{"compound": "ordered Ge₀.₈₁₂₅Si₀.₁₈₇₅", "space_group": "Cm, monoclinic", "system": "neutral V_Ge (site 1 of 10), in the germanium-rich limit, using a cell of 32 atoms", "method": "PBEsol", "remark": "doubtful", "defect formation enthalpy ΔHf [eV]": 2.20}